Calculated properties

## baddeleyite-type hafnium oxide, sulfur incorporated on the oxygen sublattice (S<sub>O</sub>), O sublattice position coordinated by 3 Hf atoms, mean separation 2.08 Å, total spin magnetization 1 μB (charge state +1), 0 μB (charge state 0)
r2SCAN meta-GGA results
remark: it has rearranged away from the named sites; one charge is never the lowest (negative U); the host also self-traps holes; such energies were too low in their lab check
vertical photoionisation energy for hole release from charge state +1: 2.11 eV